Task: estimate the r2SCAN+rVV10 result for CaY2HfSe6 (C2/m, monoclinic) (no spin).
Answer: formation energy -2.01 eV/atom

Q: What does DFT-r2SCAN give for La4IrCu2Si3HCl (R3m, rhombohedral)?
A: The formation energy is -1.02 eV/atom.

Q: What does DFT-HSE06 give for Mo3O8 (Cmmm)?
A: The formation energy is -1.86 eV/atom.

Task: estimate the optB86b-vdW result for ordered WAs2Te1.5Se0.5 (R3m, rhombohedral).
Answer: formation energy -0.08 eV/atom

Task: estimate the r2SCAN+D4 result for Ge3I4Br2 (P-3m1, trigonal).
Answer: formation energy -0.38 eV/atom

Task: estimate the r2SCAN+U result for Bi2CrVO8 (I-4).
Answer: formation energy -1.84 eV/atom

Q: What does DFT-r2SCAN give for Hf6Pd8Al3Sn3 (P-4m2, tetragonal)?
A: The formation energy is -0.76 eV/atom.

Q: What does DFT-r2SCAN give for MgPtSi (P-62m, hexagonal)?
A: The formation energy is -0.72 eV/atom.

Q: What does DFT-r2SCAN give for HfZr2C3 (P-3m1, trigonal)?
A: The formation energy is -1.03 eV/atom.

Q: What does DFT-r2SCAN give for Ba3Ir2O9 (P63/mmc, hexagonal)?
A: The formation energy is -1.88 eV/atom.

Q: What does DFT-PBEsol give for Hf2GaB2Bi (Imm2, orthorhombic)?
A: The formation energy is -0.62 eV/atom.

Q: What does DFT-PBEsol give for CaRh2Zn3 (P6/mmm, hexagonal)?
A: The formation energy is -0.43 eV/atom.

Task: estimate the DFT-r2SCAN result for ThCo2Sn (Fm-3m).
Answer: formation energy -0.20 eV/atom

Task: estimate the DFT-r2SCAN result for Al2GeO5 (P-1, triclinic).
Answer: formation energy -2.74 eV/atom

Q: What does r2SCAN+U give for K18Ni10Sn11O40 (P1, triclinic)?
A: The formation energy is -1.68 eV/atom.

Q: What does rev-vdW-DF2 give for Hg3Ti5Br10 (P3m1)?
A: The formation energy is -0.97 eV/atom.

Q: What does DFT-r2SCAN give for La3YSe6 (Ia-3, cubic)?
A: The formation energy is -2.27 eV/atom.

Q: What does r2SCAN+rVV10 give for InSeCl (P21/c, monoclinic)?
A: The formation energy is -1.04 eV/atom.

Task: estimate the DFT-r2SCAN result for NaSrHO (Amm2, orthorhombic).
Answer: formation energy -1.59 eV/atom

Q: What does HSEsol give for Pb7PtAl16Se16S16 (C2, monoclinic)?
A: The formation energy is -0.97 eV/atom.

Q: What does DFT-r2SCAN give for Ti2Ta3Ni13Te2 (P-4m2, tetragonal)?
A: The formation energy is -0.37 eV/atom.

Q: What does DFT-r2SCAN give for MoTc2Si (Fm-3m)?
A: The formation energy is -0.31 eV/atom.

Q: What does OFR2 give for HfTiRuIr (Cmcm, orthorhombic)?
A: The formation energy is -0.85 eV/atom.

Q: What does DFT-r2SCAN give for glaserite K1.5Na0.5SO4?
A: The formation energy is -2.03 eV/atom.

Task: estimate the r2SCAN+rVV10 result for TiSb2 (C2/m, monoclinic).
Answer: formation energy -0.33 eV/atom

Q: What does r2SCAN+rVV10 give for Mg2SnSe4 (Fd-3m, cubic)?
A: The formation energy is -0.98 eV/atom.

Task: estimate the DFT-r2SCAN result for Mn4AlSn2Sb2 (P2/m, monoclinic).
Answer: formation energy -0.06 eV/atom

Q: What does r2SCAN+rVV10 give for BaRh2Sb2 (Pnma, orthorhombic)?
A: The formation energy is -0.81 eV/atom.

Q: What does DFT-r2SCAN give for FeNi2Cu (P4/mmm, tetragonal)?
A: The formation energy is -0.02 eV/atom.

Task: estimate the DFT-PBEsol result for TaMo13As (P4/nmm, tetragonal).
Answer: formation energy -0.04 eV/atom

Q: What does r2SCAN+rVV10 give for NdY3S6 (P21/m, monoclinic)?
A: The formation energy is -2.43 eV/atom.

Task: estimate the r2SCAN+rVV10 result for Ta2Te (P4/nmm, tetragonal).
Answer: formation energy -0.26 eV/atom